HSE06 run on monoclinic ZrO2 in P21/c, vacancy–Ga complex (V_O–Ga_Zr), charge -2, spin 1/2, on the O site with 3 Zr at a mean 2.09 Å, about C1 symmetry, nucleus: Zr with 7 O at 2.04 to 2.27 Å, 3.46 Å from the atom with the most spin (remark: hardly checked against measurements for such a metal; much of the isotropic part may be the PAW potential's error; the isotropic part is numerically unsure by about 3 MHz; the orbital term is left out, and may be large; the isotropic part lacks core polarization) finished: a_iso(⁹¹Zr) = -10.4 MHz
HSE06 run on ordered Hf0.5Zr0.5O2 in Pc, Ti–Al complex (Ti_Hf–Al_Hf), polar orthorhombic phase, Hf and Zr in alternate (001) planes, charge -2, spin 1/2, about C1 symmetry, nucleus: Zr with 7 O at 2.05 to 2.24 Å, 3.39 Å from the atom with the most spin (remark: hardly checked against measurements for such a metal; the isotropic part is numerically unsure by about 3 MHz; the isotropic part lacks core polarization) finished: a_iso(⁹¹Zr) = -8.40 MHz